DFT results

formula & system & functional & remark & Δn$_{s}$ in the atomic sphere relative to the same atom without the defect \\
\hline
low-density amorphous InGaZnO$_{4}$ (4.75 g/cm³) & Zn atom (with a share of the trapped electrons; neighbours O at 1.83 and 1.87 Å; nearest metal In at 2.59 Å; 2.25 Å from the defect) at an O vacancy (charge 0; the missing O was bonded to 2 In and 1 Zn; nearest metals In at 1.8 Å, Zn at 2.2 Å, In at 2.5 Å, Ga at 3.3 Å and In at 3.6 Å) & r²SCAN & a learned potential made the glass; includes a lasting rearrangement of the glass & 0.07 \\